First-principles data

Compound  System  Method  Remark  Pseudocubic lattice parameter, shortest axis [Å]  Intermediate edge length of the pseudocubic cell [Å]  Length of the longest pseudocubic cell edge [Å]
t-phase (P42/nmc) ZrO2 containing 12.5 at.% Al on a cation basis and compensating V_O on 3.12% of the O sites, with Al successively filling adjacent cation planes parallel to (001) of the polar phase  unstrained Zr28Al4O62 supercell  DFT-PBEsol  not checked against measurements  5.031  5.066  5.187
antipolar orthorhombic (Pbca) HfO2 with Ag on 6.25% of the cation sites and compensating vacancies on 4.69% of the O sites  stress-free, one quasi-random Hf30Ag2O61 cell  r2SCAN+rVV10  not checked against measurements  4.981  5.094  5.218
antipolar o-HfO2 (Pbca) with 6.25% La cation substitution compensated by 1.56% vacancies on the O sublattice  polar-phase (111) in-plane lattice, ε_∥ = +2%, this phase in its lowest-energy epitaxial orientation, single quasirandom Hf30La2O63 supercell  r2SCAN+rVV10  not checked against measurements  5.089  5.114  5.287
monoclinic (P21/c) ZrO2 with Si on 3.12% of the cation sites and Ti on 3.12% of the cation sites  stress-free, one quasi-random Zr30SiTiO64 cell  DFT-r2SCAN  not checked against measurements  5.164  5.176  5.356
antipolar o-HfO2 (Pbca) with 6.25% Sc cation substitution compensated by 1.56% vacancies on the O sublattice  polar-phase (001) in-plane lattice, ε_∥ = +2%, this phase in its lowest-energy epitaxial orientation, single quasirandom Hf30Sc2O63 supercell  DFT-PBEsol  not checked against measurements  4.920  5.118  5.326
antipolar orthorhombic (Pbca) Hf0.5Zr0.5O2 with Ti on 12.5% of the cation sites  clamped to the polar phase's (001) plane at -2% biaxial strain, in its own lowest orientation, one quasi-random Hf14Zr14Ti4O64 cell  r2SCAN+rVV10  not checked against measurements  4.896  5.131  5.206
monoclinic (P21/c) Hf0.5Zr0.5O2 with Al on 6.25% of the cation sites and Cl on 3.12% of the anion sites  stress-free, one quasi-random Hf15Zr15Al2O62Cl2 cell  DFT (LDA)  not checked against measurements  5.078  5.150  5.260
antipolar orthorhombic (Pbca) ZrO2 with Mg on 3.12% of the cation sites, compensating vacancies on 1.56% of the O sites and uncompensated vacancies on 1.56% of the O sites  stress-free, one quasi-random Zr31MgO62 cell  DFT (LDA)  not checked against measurements  4.982  5.033  5.197